compound; symmetry; system; theory; result
ZnSiN₂ (zinc silicon nitride); I4̄2d; temperature: 300; Boltzmann equation in r2SCAN; "mean lattice thermal conductivity in r2SCAN at 300 K 54.0 W/(m K); lattice thermal conductivity in its worst direction at 300 K by the Boltzmann equation in r2SCAN 52.08 W/(m K); ratio of the best direction's lattice thermal conductivity to the worst's at 300 K by the Boltzmann equation in r2SCAN 1.11; mean width of the phonons, as a share of their frequency, at 300 K by the Boltzmann equation in r2SCAN 0.70 %; share of the lattice thermal conductivity that is tunnelling between modes at 300 K by the Boltzmann equation in r2SCAN 0.34 %"
TiTaB₂; P2₁/m; -; r2SCAN, with independent particles; "film's extinction coefficient k at 193 nm 2.10; film's refractive index n at 193 nm 2.20; thickness for an optical density of 3 at 193 nm 50 nm"
Ag₄MoO₄; I4̄; carriers: holes; HSE06 hybrid DFT; "hole mass in HSE06, in the lightest direction 0.09 mₑ; hole mass in HSE06, in the heaviest direction 1.11 mₑ; assured density-of-states mass of the holes in HSE06 0.62 mₑ; complexity factor of the holes in HSE06 4.7; assured complexity factor of the holes in HSE06 4.7; least vertical distance from the holes' band to the next, near its edge, in HSE06 2.56 eV"
PbTe3; P4/mmm; (211) surface; r2SCAN+rVV10; surface energy 0.3 J/m²